DFT results

* reaction Ru(tmm)(CO)3* → Ru(tmm)(CO)2* + CO* on Ru(10-15) precovered with 2.4 tmm per nm², 1.69 nm² cell, tmm: trimethylenemethane: rev-vdW-DF2 (remark: this method missed its lab check on clean surfaces' barriers; the clean surface's value is doubtful) change in transition-state energy from the clean surface, with both energies relative to the gas 1.40 eV